DFT results

| Compound | Case | Theory | Remark | Result |
|---|---|---|---|---|
| a-InGaZnO (In:Ga:Zn = 1:3:6) | Zn atom (bonded to 4 O; 3.48 Å from the defect) at an O vacancy (charge +2; the missing O was bonded to 1 In, 1 Ga and 2 Zn; nearest metals Ga at 2.2 Å, Zn at 2.2 Å, Zn at 2.3 Å, In at 2.5 Å and Zn at 2.9 Å) | r²SCAN | such values missed their lab check; a learned potential made the glass | ⁶⁷Zn NQCC (C_Q) 24.5 MHz; asymmetry η_Q of the quadrupole coupling tensor 0.87 |
| amorphous In-Zn oxide (In:Zn = 1:3) | Zn atom (bonded to 4 O; to 5 O without the defect; 1.95 Å from the defect) at an O vacancy (charge +2; the missing O was bonded to 4 Zn; nearest metals Zn at 1.8 Å, Zn at 1.9 Å, Zn at 2.0 Å, Zn at 2.1 Å and Zn at 3.0 Å) | LAK on r²SCAN geometries | such values missed their lab check; a learned potential made the glass | ⁶⁷Zn NQCC (C_Q) -18.0 MHz |
| amorphous indium-zinc oxide (1:2 In:Zn) | Zn atom (bonded to 4 O at 1.90 to 2.01 Å), non-defective cell, melt-quench realization 3 | LAK on r²SCAN geometries | such values missed their lab check; a learned potential made the glass | ⁶⁷Zn NQCC (C_Q) -17.1 MHz |
| a-InGaZnO4 (cooling rate 3 K/ps) | Zn atom (bonded to 4 O; 2.36 Å from the defect) at an O vacancy with one H 4.4 Å away (charge +1; as H on metal; the missing O was bonded to 2 Ga and 1 Zn; the metals nearest to the vacant site are Ga at 1.8 Å, Ga at 2.0 Å, Zn at 2.7 Å, Zn at 2.9 Å and Zn at 3.2 Å) | r²SCAN | such values missed their lab check; a learned potential made the glass | ⁶⁷Zn NQCC (C_Q) 34.1 MHz; asymmetry η_Q of the quadrupole coupling tensor 0.09 |
| amorphous Ga-Zn oxide (Ga:Zn = 1:1) | Zn atom (bonded to 4 O; 2.35 Å from the defect) at interstitial H (charge -1; as a hydroxyl; nearest metals Zn at 2.4 Å, Ga at 2.4 Å, Zn at 2.4 Å, Zn at 2.6 Å and Ga at 3.2 Å) | r²SCAN | such values missed their lab check; a learned potential made the glass; metals trap two of the electrons; includes a lasting rearrangement of the glass; the sign means little, as η is near 1 | ⁶⁷Zn NQCC (C_Q) -9.4 MHz; asymmetry η_Q of the quadrupole coupling tensor 0.92 |
| amorphous gallium-zinc oxide (1:2 Ga:Zn) | Zn atom (bonded to 5 O at 1.94 to 2.43 Å), non-defective cell, melt-quench realization 6 | LAK on r²SCAN geometries | such values missed their lab check; a learned potential made the glass | ⁶⁷Zn NQCC (C_Q) 15.8 MHz |
| amorphous gallium-zinc oxide (1:5 Ga:Zn) | Zn atom (bonded to 4 O; 2.43 Å from the defect) at interstitial H (charge -1; as a hydroxyl; nearest metals Zn at 2.4 Å, Zn at 2.6 Å, Zn at 2.7 Å, Zn at 2.7 Å and Zn at 2.7 Å) | LAK on r²SCAN geometries | such values missed their lab check; a learned potential made the glass; metals trap two of the electrons, and in HSE06 such forms are almost never as stable as charge +1; includes a lasting rearrangement of the glass | ⁶⁷Zn NQCC (C_Q) -19.0 MHz |
| amorphous indium-zinc oxide (1:5 In:Zn) | Zn atom (bonded to 4 O; 3.60 Å from the defect) at an O vacancy holding one H (charge +1; as H on metal; the missing O was bonded to 1 In and 3 Zn; nearest metals Zn at 2.0 Å, Zn at 2.2 Å, In at 2.6 Å, Zn at 2.7 Å and Zn at 3.2 Å) | r²SCAN | such values missed their lab check; a learned potential made the glass | ⁶⁷Zn NQCC (C_Q) 17.7 MHz; asymmetry η_Q of the quadrupole coupling tensor 0.67 |
| a-InGaZnO (In:Ga:Zn = 1:3:2) | Zn atom (bonded to 4 O and 1 H; to 4 O without the defect; 1.97 Å from the defect) at an O vacancy holding one H (charge +1; as H on metal; the missing O was bonded to 2 Ga and 1 Zn; nearest metals Ga at 1.8 Å, Zn at 2.0 Å, Ga at 2.8 Å, Zn at 3.3 Å and Ga at 3.5 Å) | LAK on r²SCAN geometries | such values missed their lab check; a learned potential made the glass; includes a lasting rearrangement of the glass; the sign means little, as η is near 1 | ⁶⁷Zn NQCC (C_Q) -26.6 MHz |
| amorphous In-Ga-Zn oxide (In:Ga:Zn = 1:4:1) | Zn atom (bonded to 4 O at 1.94 to 2.06 Å), defect-free, quenched sample 7 | r²SCAN with semicore states | such values missed their lab check; a learned potential made the glass | ⁶⁷Zn NQCC (C_Q) -22.2 MHz |
| a-InGaZnO (In:Ga:Zn = 2:1:3) | Zn atom (bonded to 4 O at 1.91 to 2.16 Å), non-defective cell, melt-quench realization 5 | LAK on r²SCAN geometries | such values missed their lab check; a learned potential made the glass | ⁶⁷Zn NQCC (C_Q) 33.8 MHz |
| amorphous In-Ga-Zn oxide (In:Ga:Zn = 5:1:6) | Zn atom (bonded to 4 O at 1.89 to 2.04 Å), defect-free, quenched sample 7 | r²SCAN with semicore states | such values missed their lab check; a learned potential made the glass | ⁶⁷Zn NQCC (C_Q) 20.7 MHz |
| amorphous In-Ga-Zn oxide (In:Ga:Zn = 1:1:4) | Zn atom (bonded to 4 O; 3.11 Å from the defect) at an O vacancy holding one H (charge +1; as H on metal; the missing O was bonded to 1 Ga and 2 Zn; nearest metals Ga at 1.8 Å, Zn at 2.1 Å, Zn at 2.8 Å, Zn at 3.2 Å and Zn at 3.3 Å) | r²SCAN | such values missed their lab check; a learned potential made the glass | ⁶⁷Zn NQCC (C_Q) 43.4 MHz; asymmetry η_Q of the quadrupole coupling tensor 0.10 |
| a-InGaZnO (In:Ga:Zn = 1:1:2) | Zn atom (bonded to 4 O; 3.89 Å from the defect) at an O vacancy with one H 2.1 Å away (charge -1; as H on metal; the missing O was bonded to 2 Ga and 1 Zn; the metals nearest to the vacant site are Ga at 1.4 Å, Ga at 1.4 Å, Zn at 2.1 Å, In at 3.1 Å and Zn at 3.1 Å) | LAK on r²SCAN geometries | such values missed their lab check; a learned potential made the glass; metals trap two of the electrons, and in HSE06 such forms are almost never as stable as charge +1; the sign means little, as η is near 1 | ⁶⁷Zn NQCC (C_Q) -17.6 MHz |
| amorphous In-Zn oxide (In:Zn = 5:1) | Zn atom (bonded to 4 O; 3.17 Å from the defect) at interstitial H (charge +1; as a hydroxyl; nearest metals Zn at 2.5 Å, In at 2.6 Å, In at 2.6 Å, In at 3.0 Å and Zn at 3.2 Å) | LAK on r²SCAN geometries | such values missed their lab check; a learned potential made the glass | ⁶⁷Zn NQCC (C_Q) -22.0 MHz |
| a-InGaZnO (In:Ga:Zn = 2:3:1) | Zn atom (bonded to 4 O; 3.51 Å from the defect) at an O vacancy holding one H (charge -1; as H on metal; the missing O was bonded to 1 In, 2 Ga and 1 Zn; nearest metals Ga at 1.6 Å, Ga at 1.8 Å, Zn at 2.5 Å, In at 2.8 Å and Ga at 3.3 Å) | HSE06 on r²SCAN geometries | such values missed their lab check; a learned potential made the glass; metals trap two of the electrons, and in HSE06 such forms are almost never as stable as charge +1 | ⁶⁷Zn NQCC (C_Q) -20.8 MHz |